Simulation summary

Crystal  Space group  Theory  Result
SrIn2SnO6  R-3  DFT-r2SCAN  avg. on-site spring constant k of Sr 104 N/m; avg. on-site spring constant k of In 279 N/m; avg. on-site spring constant k of Sn 406 N/m; avg. on-site spring constant k of O 183 N/m
Cu2HgSiTe3Se  Cm  r2SCAN+rVV10  avg. on-site spring constant k of Cu 68 N/m; avg. on-site spring constant k of Hg 63 N/m; avg. on-site spring constant k of Si 180 N/m; avg. on-site spring constant k of Te 132 N/m; avg. on-site spring constant k of Se 128 N/m
Cl18Nb6Rb2V  R-3  r2SCAN+U  avg. on-site spring constant k of Rb 20 N/m; avg. on-site spring constant k of Nb 294 N/m; avg. on-site spring constant k of V 97 N/m; avg. on-site spring constant k of Cl 97 N/m
Cs4O10Pa3  I4/mmm  DFT-r2SCAN  avg. on-site spring constant k of Cs 57 N/m; avg. on-site spring constant k of Pa 385 N/m; avg. on-site spring constant k of O 98 N/m